Computed values

We ran PBEsol on fcc Ir (Fm-3m) and found that its DOS within ~0.4 eV of E_F is 0.928 states/eV per atom.
When a neutral N interstitial in Sr2PtPd3Si4 (C222) (30-atom cell, from the pure elements) is calculated with vdW-DF-cx (remark: doubtful: it includes the strain energy of another functional's geometry), the E_form is -0.15 eV.
When Cd4S5Sn(110) (I4/mmm) (10.9 Å thin film) is calculated with SOGGA, the WF is 4.52 eV.
When the neutral point defect Al_In (13-fold site) in AlIn2 (Fddd) (In-rich limit, 36-atom supercell) is calculated with PET-OMAD-S (machine-learned potential), the E_form is 0.08 eV.
When the point defect F_Cl in Cl6RbRu (R-3m) (1-in-24 replacement) is calculated with PBEsol, the ΔE_sub is -1.53 eV.
When Ge3LaY(001) (Cmcm) (6.0 Å thin film) is calculated with PET-MAD-S 1.6 (machine-learned potential), the surface energy γ is 0.99 J/m2.
We ran revM06 on Pb substituting for Ti in ramsdellite TiO2 (Pnma) (1 in 8) and found that its computed largest eigenvalue gap in the neighborhood of the Fermi level is 5.769 eV and its computed ε(lowest unoccupied) − ε(highest occupied) is 5.769 eV. When undoped TiO2 (anatase, I41/amd) is measured, the band gap is 3.2 eV.
When a vanadium-on-Nb substitution in fergusonite lanthanum niobate (1-in-4 replacement) is calculated with r2SCAN (remark: doubtful: it includes the strain energy of another functional's geometry), the ΔE_sub is 1.37 eV.
We ran r2SCAN on AgLaSb (P63/mmc) and found that its unit-cell parameter a is 4.717 Å and its cell length c is 17.04 Å.
We ran r2SCAN on Ga2LaNi4Y (P-6m2) and found that its unit-cell parameter a is 4.142 Å and its cell length c is 9.291 Å.
We ran r2SCAN on CoV (Pm-3m) and found that its volume per atom is 12.1 Å3/atom.
When Al3Fe2Ru(110) (P4/mmm) (4.1 Å thin film) is calculated with r2SCAN (remark: doubtful: it includes the strain energy of another functional's geometry), the surface energy γ is 1.76 J/m2.
When the point defect Al_Mg in magnesium zirconate (MgZrO3) (R-3) (1-in-8 replacement) is calculated with LDA, the computed largest eigenvalue gap in the neighborhood of the Fermi level is 3.909 eV and the computed ε(lowest unoccupied) − ε(highest occupied) is 0.344 eV.
We ran MS-B86bl on the neutral point defect V_Se (site 3 of 4) in GeSe4Sn (Pc) (pure-element reservoirs, 36-atom supercell) (remark: doubtful: it includes the strain energy of another functional's geometry) and found that its E_form is 0.97 eV.
When Ru3Sc4Si (P4/mmm) is calculated with PBEsol, the ΔE_f is -0.61 eV/atom.
When a (110)-oriented surface of radium fluoride (RaF2) (Fm-3m) (9.0 Å thin film) is calculated with HSE06, the ionization potential (IP) is 7.60 eV.
We ran vdW-DF-C09 on the neutral point defect V_P (site 1 of 4) in Al3NP2 (P3m1) (pure-element reservoirs, 48-atom supercell) (remark: doubtful: it includes the strain energy of another functional's geometry) and found that its E_form is 2.65 eV.
When Mn2O8WZr(010) (Cmmm) (10.5 Å thin film) is calculated with r2SCAN+rVV10 (remark: not the ground state), the surface energy γ is 0.55 J/m2.
When ScPd5Si (P4/mmm) is calculated with r2SCAN+rVV10, the DOS within ~0.4 eV of E_F is 0.192 states/eV per atom.
When the neutral point defect V_Sb (site 3 of 7) in Ga5In2Sb7 (P1) (28 atoms per supercell) is calculated with AM05, the computed ε(lowest unoccupied) − ε(highest occupied) is 0.000 eV.
When the neutral point defect V_O (site 2 of 6) in angelellite (As2Fe4O11) (P-1) (34 atoms per supercell) is calculated with HSE06 (remark: not the ground state), the computed largest eigenvalue gap in the neighborhood of the Fermi level is 2.377 eV, the computed ε(lowest unoccupied) − ε(highest occupied) is 2.377 eV, the total magnetic moment per cell is 40 Bohr magnetons and the highest spin moment of any atom is 4.151 Bohr magnetons.
We ran r2SCAN+SOC on Cs2H2Pd (Pnnm) (remark: doubtful: it includes the strain energy of another functional's geometry) and found that its ΔE_f is -0.31 eV/atom.
We ran BEEF-vdW on Sr6Cu5AgZn6 (P-6) and found that its computed VBM–CBM gap is 0.00 eV.
When MgO2Zn(100) (P-4m2) (11.3 Å thin film) is calculated with r2SCAN, the ionization potential (IP) is 5.74 eV.